1. AsMnPd2 in Fm-3m: GGA-PBE magnetic moment per atom 1.1 μB/atom